Computed values

Nb4AlYSr3SiO14 (P21) was studied in DFT (r2SCAN), where its mean atomic volume equals 13.2 Å^3/atom.

Within DFT (r2SCAN), Mg2Li2Si3Te3Se6 (P1) is found to have a theoretical bandgap energy of 1.74 eV.

CdMg8Na7OF23 (Pm) was studied in derived from HSE06, and from the study of self-trapping (r2SCAN+rVV10, with the carrier's self-interaction removed), with any spin-orbit correction, where its theoretical conduction band minimum relative to the small hole polaron level, with any spin-orbit correction to E_g equals 1.69 eV.

Ti3WGe4Sb4 (P4/nmm) was studied in DFT (r2SCAN), where its K_0 equals 117 GPa.

WSiO5(001) surface (P4/n) was studied in HSE06, as a correction to r2SCAN+U+rVV10, where its E_vac − E_VBM (HSE06) equals 9.93 eV and its EA (HSE06, most stable surface) equals 5.12 eV.

Within DFT (r2SCAN), Re2Ca2NaCsO10 (P4/nmm) is found to have a K_0 of 40 GPa.

Within r2SCAN+U, KCu3Ni3GaP8O28 (P1) is found to have a formation enthalpy of -2.10 eV per atom.

Within DFT (r2SCAN), SnHf2SiO8 (I-42m) is found to have a mean atomic volume of 10.5 Å^3/atom.

Within r2SCAN+rVV10, GaNaSe2 (I4/mcm) is found to have a density of 4.60 g cm⁻³, an E_hull (compound itself excluded from the hull) of 10 meV/atom and a cohesion energy of 3.39 eV per atom.

Within DFT (r2SCAN), TaZn2Cu3O6 (C2/m) is found to have a mean atomic volume of 11.9 Å^3/atom.

Within hybrid DFT (HSE06), Sc4Ni5Mg10O21 (C2/m) is found to have a theoretical bandgap energy of 4.98 eV.

orthorhombic Cr2B was studied in DFT (r2SCAN), where its maximum on-site magnetic moment equals 1.15 μB, its magnetic polarization J equals 0.00 T, its absolute spin polarisation at the Fermi level equals 0.00 % and its energy advantage of parallel spin alignment over the best alternative arrangement equals -11 meV per magnetic atom.

Within DFT (r2SCAN), NiCu12Ga3 (P4/mmm) is found to have a K_0 of 157 GPa.

Within a fit to the RPA's screening (on r2SCAN's bands), defect chalcopyrite HgGa2S4 (I-4) is found to have a screening parameter μ of 1.25 Å⁻¹.

Within r2SCAN+rVV10, Be3Ge2SiAs6 (Fdd2) is found to have a formation enthalpy of -0.26 eV per atom.

Al2MgSiN4 (Pc) was studied in hybrid DFT (HSE06), where its theoretical bandgap energy equals 5.42 eV.